{"compound": "Sr4In2Zn6Sn3Ge5", "space_group": "Fmm2", "system": "on the lattice of Sr4In2Au6Sn3Ge5", "method": "r2SCAN", "⟨d_NN⟩ [Å]": 2.826, "first-shell ⟨d⟩ at the Zn site [Å]": 2.769}
{"compound": "Ag2HfWO6", "space_group": "Fm-3m, No. 225", "method": "HSE06", "remark": "doubtful: two programs disagree under PBEsol", "⟨d_NN⟩ [Å]": 2.107, "average nearest-neighbor distance at the 6-coordinate W site [Å]": 1.912}
{"compound": "MgSc2N", "space_group": "P63/mmc, No. 194", "system": "+3% biaxial strain in the (0001) plane, other dimensions held", "method": "r2SCAN", "⟨d_NN⟩ [Å]": 2.533, "shortest center-to-vertex distance in the Mg coordination polyhedron [Å]": 3.335, "distance from Mg to its farthest first-shell neighbor [Å]": 3.355}
{"compound": "MgZrPdAg", "space_group": "F-43m, No. 216", "system": "on the lattice of MgZrPdZn", "method": "PBEsol", "⟨d_NN⟩ [Å]": 2.803, "average nearest-neighbor distance at the 8-coordinate Ag site [Å]": 2.803}
{"compound": "GaSeBr7", "space_group": "Pc, No. 7", "system": "+2% uniaxial strain along [100], other dimensions held", "method": "r2SCAN+D3(BJ)", "⟨d_NN⟩ [Å]": 2.340, "shortest center-to-vertex distance in the Br coordination polyhedron [Å]": 2.328, "distance from Br to its farthest first-shell neighbor [Å]": 2.354}
{"compound": "Pb2SeTe", "system": "nanosheet", "method": "PBEsol", "⟨d_NN⟩ [Å]": 2.887, "height difference Δz between the highest and lowest atoms [Å]": 3.097, "cell parameter a [Å]": 4.442, "lattice parameter b [Å]": 4.465, "first-shell ⟨d⟩ at the Pb site [Å]": 2.963}
{"compound": "BaCaSnBiO6", "space_group": "F-43m, No. 216", "system": "on the lattice of BaSrSnBiO6", "method": "r2SCAN", "⟨d_NN⟩ [Å]": 2.254, "average nearest-neighbor distance at the 12-coordinate Ca site [Å]": 2.994}
{"compound": "Nb3B4", "space_group": "Immm, No. 71", "system": "+4.5% shear strain between [010] and [100]", "method": "r2SCAN", "⟨d_NN⟩ [Å]": 2.058, "shortest center-to-vertex distance in the B coordination polyhedron [Å]": 1.811, "distance from B to its farthest first-shell neighbor [Å]": 1.840}
{"compound": "VSb3S8", "space_group": "R-3m", "system": "on the lattice of VSb3Se8", "method": "r2SCAN+D3(BJ)", "⟨d_NN⟩ [Å]": 2.538, "average nearest-neighbor distance at the 3-coordinate S site [Å]": 2.593}
{"compound": "Na2MnF6", "space_group": "C2/m, No. 12", "system": "on the lattice of Ag2MnF6", "method": "PBEsol", "⟨d_NN⟩ [Å]": 1.943, "average nearest-neighbor distance at the 6-coordinate Na site [Å]": 2.392}
{"compound": "P", "space_group": "Fmmm, No. 69", "system": "at 3 GPa", "method": "r2SCAN+D3(BJ)", "remark": "doubtful: the k-mesh, or the interpolation on it, may be too coarse", "⟨d_NN⟩ [Å]": 2.269, "first-shell ⟨d⟩ at the P site [Å]": 2.269}
{"compound": "V3Re2Al", "space_group": "P4/mmm, No. 123", "system": "on the lattice of V3Ta2Al", "method": "r2SCAN", "⟨d_NN⟩ [Å]": 2.675, "average nearest-neighbor distance at the 14-coordinate Re site [Å]": 2.874}